Crystal	Space group	System	Method	Result
CrNi5	P-62m	Al_Ni (next to 3 Cr and 9 Ni), sublattice concentration 1/30	SevenNet-l3i5 (machine-learned potential)	substitution energy E_sub -0.81 eV
zinc-blende mercury(II) selenide	F-43m	Li_Hg, dopant: Li, 6.25%	PBEsol	computed energy gap between occupied and unoccupied states 0.000 eV